Calculated properties

Calculations on the bond scission of adsorbed CCCH2O that gives CCCHO* and H* on iridium (100) with rev-vdW-DF2 (remark: not checked against measurements) yield a reaction energy relative to isolated adsorbed species, without coadsorbate interactions of -0.36 eV.

Calculations on argon trapped by the nitrogen vacancy in MoN (Pnma) with RPBE on rescaled r2SCAN geometries (remark: not checked against measurements; the small cell strains the interstitial, raising its energy) yield a log₁₀ cv for 50% Ar trapping at 100 °C (cv in vacancies per host atom) of -47.7, a log₁₀ cv for 50% Ar trapping at 400 °C (cv in vacancies per host atom) of -26.4 and a log₁₀ cv for 50% Ar trapping at 800 °C (cv in vacancies per host atom) of -16.5.

With optB86b-vdW on r2SCAN geometries, we obtain for gold replacing silicon in TiSi2 (Cmcm) (lowest-energy inequivalent site) (remark: not checked against measurements) a dissolution energy of Au with elemental bulk Au and Si as reference states of 0.21 eV.

With r2SCAN-D4/SMD//B3LYP-D4, we obtain for the hydrolysis of the Ge-H bond of Ge(GeH3)3-H (a cluster model of germanium) by water assisted by NH3 in aqueous solution (direct reaction in 1 M etchant without forming an adduct, 3 extra explicit solvent waters) (remark: this method missed its lab check; the change with temperature is unreliable; ωB97M-V's barriers for Ge and SiGe are far above those from measured etch rates) a log10 of the per-bond transition state theory rate in s⁻¹ at 80 °C in 1 M etchant of -7.4.

With DFT-r2SCAN, we obtain for carbon replacing oxygen paired with yttrium replacing hafnium in polar orthorhombic HfO2 (Pca2_1) (minimum-energy configuration at every charge state) (remark: not checked against measurements) a relaxation volume in charge state 0 of 9.6 Å^3.

Calculations on an O atom (bonded to Ru, and to Pd of the surface; one of 3 alike) of intact adsorbed RuO4 on clean Pd(111) surface (θ = 0.95 nm⁻²) with r2SCAN ΔSCF on r2SCAN+rVV10 geometries (remark: its lab check passed, but had no case like this) yield a binding energy of the O 1s photoemission line (zero at the Fermi level, calibrated using one measured line) of 529.55 eV.

Calculations on hafnium replacing indium paired with a missing oxygen atom in cubic In2O3 (at the In site with 6 O neighbors (average distance 2.19 Å), spin moment 0 μB in the +3 charge state and 1 μB in the +2 charge state) with DFT-HSE06 (remark: the pair isn't bound at some charges; such energies were too low in their lab check) yield a vertical photoionization energy for electron emission from charge state +2 of 0.96 eV.

Calculations on the aqueous reaction with reactants NH2OH and SiH(OH)(GeH3)2 and products SiH(OH)(GeH3)(ONH2) and GeH4 (1 M undissociated species in pure water, implicit solvent only) with ωB97M-V/SMD//B3LYP-D4 (remark: checked against only a few measurements) yield a free energy of reaction ΔGr (T = 25 °C) of -86.0 kJ mol⁻¹ and an electronic energy of reaction of -82.3 kJ mol⁻¹.

With DFT-r2SCAN, we obtain for an O atom (bonded to 4 In; 3.91 Å from the defect) at interstitial H (charge +1; as a hydroxyl; nearest metals Ga at 2.2 Å, In at 2.6 Å, In at 3.0 Å, Ga at 3.1 Å and In at 3.2 Å) in non-crystalline In-Ga oxide of metal composition In:Ga = 3:1 (remark: such values missed their lab check; a learned potential made the glass) a ¹⁷O NMR quadrupolar coupling parameter C_Q of -3.06 MHz and an asymmetry ηQ of the quadrupole coupling tensor of 0.35.

With r2SCAN-D4/SMD//B3LYP-D4, we obtain for Si-O hydrolysis of SiF3-OZr(OH)3(aq) by H2O (Zr silicate cluster) (3 additional explicit water molecules, pure water, associative mechanism) (remark: this method missed its lab check; includes the metal's uptake of water; the metal may hold too few waters; forms with a further bridge, which can be much lower, were left out) a relative Gibbs energy of the pre-reactive complex (25 °C, separated reactants as zero) of -42.4 kJ mol⁻¹, a ΔG at 25 °C from the separated reactants to the first transition state (Si–O bond formation with hydrogen transfer) of -22.8 kJ mol⁻¹, a Gibbs free energy of the first intermediate (adduct) relative to the separated reactants at 25 °C of -50.3 kJ mol⁻¹, a ΔG(TS2, 2 H transfers) vs. separated reactants at 25 °C of -10.8 kJ mol⁻¹, a Gibbs free energy of the second intermediate (adduct) relative to the separated reactants at 25 °C of -35.0 kJ mol⁻¹ and a ΔG(TS3, Si–O formation) vs. separated reactants at 25 °C of -7.7 kJ mol⁻¹.

With DFT-HSE06, we obtain for gold replacing tantalum in ferroelectric LiTaO3 (R3c) (remark: the carriers may be the host's own; a charge may not be stable) a most positive stable charge state of 4 e.

Calculations on zirconium-doped, cation-deficient ZnO, hexagonal BN-like polymorph with planarity enforced, 4.17% dopant and 4.17% compensating vacancies on cation sites (no applied stress, one SQS realization with cell contents Zn44Zr2O48) with HSE06 on r2SCAN+rVV10 geometries (remark: not checked against measurements) yield a ΔE_VBM with respect to the wurtzite phase (aligned at anion sites) of -0.28 eV and a lowest unoccupied level relative to that of the wurtzite phase, aligned at the anions of 0.03 eV.

With TASK on r2SCAN+rVV10 geometries, we obtain for C-substituted 2H-MoSe2 (P63/mmc, 2.08% of Se replaced, N_C = 6.7×10²⁰ cm⁻³) (bulk layered structure, periodically repeated neutral impurities, r2SCAN+rVV10 lattice of the pure host, spin-orbit coupling not included) (remark: not checked against measurements) a conduction band edge shift ΔEc on doping (lowest split level) of -0.527 eV, a Bloch spectral weight of the lowest-lying level of the split CB edge of 9 %, a ΔE of the second-lowest split CBM level (doped minus undoped) of 0.050 eV and a spectral weight of the second-lowest CBM-derived level of 76 %.

Calculations on a native oxygen interstitial paired with a native oxygen interstitial in hexagonal La2O3 (charge -2, at a 6-fold site of O, C1 symmetry, local vibrational mode: the 2nd highest of 6, mostly of atoms other than the defect's O and O) with DFT-r2SCAN (remark: its lab check passed, but had no case like this) yield a vibrational frequency in the harmonic approximation of 586 cm-1, a harmonic wavenumber for a supercell of 70 lattice sites with single-k-point sampling of 596 cm-1 and a harmonic frequency with ¹⁸O replacing ¹⁶O at both O sites of the defect of 586 cm-1.

Calculations on an O atom (bonded to 2 In and 1 Zn at 1.96 to 2.09 Å) in amorphous In-Ga-Zn oxide (In:Ga:Zn = 5:1:3) (defect-free, quenched sample 6) with HSE06 on r2SCAN geometries (remark: such values missed their lab check; a learned potential made the glass) yield a ¹⁷O NMR quadrupolar coupling parameter C_Q of 4.38 MHz.

With HSE06-D3(BJ)//r2SCAN+rVV10, we obtain for the reaction SiF4(g) → SiF3* + F* (dissociative adsorption; SiF3 goes to the Ge rest atom and F to the Ge adatom) at an adatom and the nearest rest atom (bare Ge and bare Ge) on clean Ge(111)-2×2 with adatoms (1.66 nm² cell) (remark: not checked against measurements) an energy of adsorption before reaction, with negative values for bound states of -0.30 eV and an E_rxn (product vs. separated reactants) of -0.22 eV.

With rev-vdW-DF2, we obtain for AlClF_ads → AlCl_ads + F_ads on aluminum-terminated NiAl(100) (remark: this method missed its lab check) an intrinsic activation energy of the surface step, from the adsorbed reactant of 0.38 eV.

Calculations on an O atom (bonded to 1 In and 2 Zn; to 1 In, 1 Ga and 2 Zn without the defect; 3.46 Å from the defect) at an O vacancy with one H 3.1 Å away (charge -1; as H on metal; the missing O was bonded to 1 In, 2 Ga and 1 Zn; the metals nearest to the vacant site are Zn at 1.6 Å, In at 2.0 Å, Ga at 2.3 Å, In at 3.2 Å and Ga at 3.4 Å) in amorphous InGaZnO4 with a low mass density of 5.24 g cm⁻³ with DFT-r2SCAN (remark: such values missed their lab check; a learned potential made the glass; it may ionize in a larger cell; metals trap two of the electrons, and in HSE06 such forms are almost never as stable as charge +1) yield a ¹⁷O NMR quadrupolar coupling parameter C_Q of 4.25 MHz and an asymmetry ηQ of the quadrupole coupling tensor of 0.17.

Calculations on the gas-phase reaction MoOCl4 + Si(OCH3)(OSiH3)3 → Mo(OSi(OSiH3)3)(CH3O)Cl4 (second reactant: a molecular model of a methoxy group; surface modeled: silica) with PW6B95-D3(BJ)//ωB97X-D3(BJ) (ωB97X-V for some structures) (remark: not checked against measurements) yield a ΔH‡(298 K) relative to separated reactants on the singlet surface of 46.6 kJ mol⁻¹.

With harmonic transition-state theory on optB88-vdW//rev-vdW-DF2, we obtain for bond scission in adsorbed CH3C yielding CH2C* + H* on the Ni/Si termination of NiSi(010) (Miller indices for b < a < c) (remark: the same calculation in rev-vdW-DF2 missed its lab check on barriers) a log10 of the rate constant of the forward reaction in s⁻¹ at 200 °C of 6.8, a log10 of the rate constant of the forward reaction in s⁻¹ at 300 °C of 7.8, a log10 of the rate constant of the forward reaction in s⁻¹ at 400 °C of 8.5 and a log10 of the reverse reaction rate per site in s⁻¹ at unit coverages and 300 °C of 6.0.

With HISS, we obtain for the Ga vacancy-H complex in the near-interface region of SiO2 on polar faces of GaN (3.3 Å from the SiO2/Ga-face GaN(0001) interface (interface 1), on the GaN side) (remark: one site in one model; the same calculation in HSE06 missed its lab check) a thermodynamic charge-state transition energy (0/-1) from the valence band top of GaN of 1.55 eV and a thermodynamic charge-state transition energy (-1/-2) from the valence band top of GaN of 1.92 eV.

Calculations on a single GaSe sheet placed on a single polar sheet of CuBiP2Se6 (√3×√3 on 1×1, rotated 30°, polar layer strained to match, dipole switched from pointing away from GaSe to pointing toward it) with optB86b-vdW (remark: not checked against measurements; sensitive to the choice of valence shells) yield a change in areal energy density of -0.40 meV Å⁻².

With PBEsol on rescaled r2SCAN geometries, we obtain for an additional Cl atom in a-W4N (averaged over cells, excluding ZPE) (remark: not checked against measurements; an unconverged hop may be higher; for H in metallic glasses such barriers are mostly above the measured ones; a learned potential made the glass) an activation energy for permeation per atom relative to Cl2 gas of 3.59 eV.

With binary-encounter-Bethe (BEB) theory on G0W0 levels//ωB97X-D3(BJ), we obtain for gaseous Ru(OAc)2 (name: bis(acetato)ruthenium) (remark: not checked against measurements) a maximum total ionisation cross section by electron impact of 22.1 Å² and an E(σ_max) for electron-impact ionization of 84 eV.

With RPBE on r2SCAN geometries, we obtain for manganese diffusing by the vacancy mechanism in RhSi (Pnma) (Rh-substitutional, in a pair with V_Rh, axes chosen so that c > a > b) (remark: not checked against measurements; an upper bound; activation energies built on it missed their lab check) a migration energy along [010] of 2.60 eV, an upper bound on the migration barrier within the (001) plane of 2.79 eV, an Em (3D), upper bound of 3.18 eV and an energy of the highest solute–vacancy exchange transition state above the lowest-energy solute–vacancy pair of 2.05 eV.

Calculations on the reaction Ge-O + CH3OH → Ge-OCH3 + H-O of one molecule with one Ge-O bond in GeO2 glass (one site picked for a low-lying product, d(Ge–O) = 1.77 Å, ∠Ge–O–Ge = 111°, attacked Ge bound to 4 O, leaving O to 2 Ge) with rev-vdW-DF2 on r2SCAN+rVV10 geometries (remark: not checked against measurements; a learned potential made the glass; other bonds change too) yield an E(pre-reaction complex) − E(empty glass) − E(free molecule) of -0.89 eV.

With DFT-PBEsol, we obtain for Mn substituting for Al at the coincidence interface of RuAl(110) with N-terminated TiN(111) (area per solute 1.64 nm², supercell with 13:21 surface cells, rotation angle 11.3°, in-plane strains in TiN of 1.7% and -1.2%) (remark: the same calculation in r2SCAN missed its lab check; an idealized interface, with no sites tried inside the TiN) a Rice-Wang ΔW_sep per solute, solute retained on the cleaved TiN surface (< 0 embrittling) of 1.03 eV.

Calculations on the reaction Zn* + F* + CH4(g) → Zn(CH3)* + HF(g) at a top Zn atom (originally bonded to 5 F) on (101) ZnF2 (surface unit cell of 1.32 nm²) with rev-vdW-DF2//r2SCAN+rVV10 (remark: not checked against measurements) yield a reaction energy of the ligand's uptake of 1.80 eV.

With scalar-relativistic r2SCAN, we obtain for a single gas-phase pair of neutral Re and Tl atoms (lowest-energy electronic solution found, head-on encounter, energy as ECM) (remark: not checked against measurements; lacks spin-orbit coupling, which matters here) a r_min at 1 eV of 2.167 Å, a r_min at 3 eV of 2.037 Å, a r_min at 10 eV of 1.827 Å, a r_min at 30 eV of 1.582 Å and a r_min at 100 eV of 1.287 Å.

Calculations on the band of the symmetric C-H stretch of CH2 bonded to two C (one mode per cell) at the reacting site before the step O-H* + O-Ru(EtCp)* → (O)2Ru* + EtCpH (earlier: Ru(EtCp)(dmpd) binds at O-H and loses dmpd as Hdmpd; dmpd = 2,4-dimethylpentadienyl) on a-SiO2 (4.1 OH/nm²) (1.5 nm² supercell) with r2SCAN+rVV10 (remark: not checked against measurements; one small patch, and a learned potential made the glass) yield an infrared band strength per cell for out-of-plane polarisation of 4.6 km/mol.

With HSE06 on r2SCAN geometries, we obtain for an O atom (bonded to 1 In and 2 Ga; 3.06 Å from the defect) at interstitial H (charge -1; as a hydroxyl; nearest metals In at 2.6 Å, In at 2.6 Å, Ga at 2.7 Å, Ga at 2.8 Å and Ga at 3.0 Å) in amorphous indium gallium zinc oxide with an atomic ratio of In:Ga:Zn = 1:2:1 (remark: such values missed their lab check; a learned potential made the glass; metals trap two of the electrons, and in HSE06 such forms are almost never as stable as charge +1; includes a lasting rearrangement of the glass) a ¹⁷O NMR quadrupolar coupling parameter C_Q of 4.14 MHz.

Calculations on a recoiling In atom in InGaAs2 (CuAu-ordered zinc blende structure, bonded to 4 As, 144-atom cell at 0 K, kicked along [0.59 -0.24 1], 47° from pointing at a bonded neighbour, on a line that passes 1.1 Å from the As atom 4.7 Å ahead) with r2SCAN molecular dynamics (remark: not checked against measurements; from the kinematics of one head-on collision with a free atom) yield an E_min of H ions to transfer Ed (any surviving defect) of 362 eV, an E_min of He ions to transfer Ed (any surviving defect) of 96.0 eV, an E_min of B ions to transfer Ed (any surviving defect) of 39.7 eV, an E_min of F ions to transfer Ed (any surviving defect) of 25.7 eV, an E_min of Ar ions to transfer Ed (any surviving defect) of 16.3 eV and an E_min of As ions to transfer Ed (any surviving defect) of 13.1 eV.